Calculated properties

reaction Pt(CH3)2(cod)* → Pt(cyclo[CH2CH2CHCHCH2CHCHCH])(CH3)2* + H* on Pt(111), cod: 1,5-cyclooctadiene
functional: harmonic transition-state theory on optB88-vdW//rev-vdW-DF2
remark: the same calculation in rev-vdW-DF2 missed its lab check on barriers; an adsorbate's ring lies on the surface, and has nearly left its metal; it probably has a faster way to split
log10 of the reverse rate constant in s⁻¹ at 300 °C, per site at unit coverages: 6.0